DFT results

CuZnHgBS4 (I-4) / PBEsol / C33 112.3 GPa / C44 48.58 GPa / largest normal-mode wavenumber at the simulation cell's Brillouin-zone center 644.3 cm^-1 / νH 0.318 / longitudinal wave velocity of the polycrystalline aggregate 5.043 km s⁻¹ / transverse wave speed cT in a polycrystalline solid 2.603 km s⁻¹
LiCaCl3 (R3c, no. 161) / HSE06 / C33 34.39 GPa / C44 12.12 GPa / νH 0.272 / longitudinal wave velocity of the polycrystalline aggregate 4.303 km s⁻¹ / transverse wave speed cT in a polycrystalline solid 2.407 km s⁻¹ / θD^el 277.7 K